Simulation summary

At the GFN1-xTB (tight binding) level, indium gallium aluminum nitride (In2Ga3AlN6) (P3m1) shows a lowest q = 0 optical phonon frequency ν_opt (minus sign if imaginary) of 40.38 cm-1.
At the r²SCAN+D3(BJ) level, lithium lanthanum aluminum oxide (Li2LaAlO4) (I-42m) shows a theoretical VBM–CBM gap of 5.38 eV.
At the DFT (r2SCAN) level, lanthanum platinum phosphide (LaPtP) (P-6m2) shows a formation energy of -1.55 eV atom⁻¹.
At the DFT (r2SCAN) level, SrSbAs (Cmcm) (using the SrBiAs cell parameters) (remark: doubtful) shows a density of states within about 0.2 eV of the Fermi energy of 0.292 states/eV per atom.
According to DFT (LDA), Sb3O4Br (P4/mmm) has a formation energy of -1.40 eV atom⁻¹.
At the optB86b-vdW level, Cu2Te2S (C2/m) (under biaxial strain of +1.5% in the (001) plane) shows a density of states within about 0.2 eV of the Fermi energy of 0.439 states/eV per atom.
At the hybrid DFT (HSE06) level, intermetallic MoRuNiAl (F-43m) (using the TiRuNiAl cell parameters) shows a net magnetization of 0.73 μB/atom.
At the rev-vdW-DF2 level, Ba2InAl3 (Cm) (remark: doubtful: it includes the strain energy of another functional's geometry) shows a formation energy of -0.36 eV atom⁻¹.
At the DFT (r2SCAN) level, yttrium zinc silicide (Y4ZnSi3) (P4/mmm) (using the Y4ZnGa3 cell parameters) shows a density of states within about 0.2 eV of the Fermi energy of 0.713 states/eV per atom.
According to DFT-PBEsol, WSi3C4 (Amm2) (-4.5% biaxial strain in the (001) plane, other dimensions held) has a density of states within about 0.2 eV of the Fermi energy of 0.312 states/eV per atom, a strain-induced change in total energy of 72.22 meV per atom and a mean in-plane stress (negative in compression) of -25.81 GPa.
At the rVV10 level, ordered Hf0.5Zr0.5SeTe (Cm) (under biaxial strain of +3% in the (100) plane) (remark: without LO-TO splitting) shows a top zone-centre optical mode of 200 cm-1.
At the AM05 level, Hf2CN (P63/mmc) shows a density of states within about 0.2 eV of the Fermi energy of 0.340 states/eV per atom.
According to DFT-PBEsol, ordered Mg0.75Zn0.25Se0.25Te0.75 (Cm) (remark: without LO-TO splitting) has a top zone-centre optical mode of 288 cm-1.
According to HLE17, Ge2Sn (I41/amd) has a theoretical VBM–CBM gap of 0.00 eV.
According to hybrid DFT (HSE06), YSc3C2 (R-3m) has an average volume per atom of 19.0 Å³/atom.
At the HISS level, Ba2Cu2HfSeS4 (C2/m) shows an average volume per atom of 23.3 Å³/atom.
At the DFT (r2SCAN) level, HfPb2GeO8 (Cmm2) (remark: without LO-TO splitting) shows a top zone-centre optical mode of 754 cm-1.
At the DFT (r2SCAN) level, intermetallic V2Mo (I4/mmm) shows a ρ0λ within the basal plane of 4.760 10⁻¹⁶ Ω m² and a ρ × λ parallel to the c axis of 6.162 10⁻¹⁶ Ω m².
According to DFT-PBEsol, Ti2NbB2 (P4/mbm) (on the lattice of Ti2VB2) has a room-temperature resistivity of 25.8 μΩ-cm.
According to MACE-MPA-0 (machine-learned potential), IrPdCuAl (F-43m) has an average volume per atom of 13.7 Å³/atom.
At the DFT (LDA) level, La2CuGe (Fm-3m) shows a density of states within about 0.2 eV of the Fermi energy of 0.834 states/eV per atom and an average Fermi velocity of 3.128 10⁵ m/s.
According to RPA@r²SCAN, intermetallic ZrPd2Mg (Fm-3m) has a formation energy of -0.70 eV atom⁻¹.
According to DSH, potassium palladium telluride (K2PdTe2) (Immm) has a theoretical VBM–CBM gap of 1.21 eV.
At the DFT-PBEsol level, ordered In0.2Sc0.2Al0.6N (R3m) (-2.4% uniaxial strain parallel to [0001]) shows a strain-induced change in total energy of 6.877 meV per atom and a uniaxial stress σ (positive in tension) of -7.452 GPa.